PBE0-D3(BJ)//ωB97X-D3(BJ) gives gaseous W(CO)5(NCMe) (name: (acetonitrile)pentacarbonyltungsten) (remark: not checked against measurements; the ion may have a lower form) an adiabatic electron affinity (the anion is in loosely held pieces) of 1.08 eV.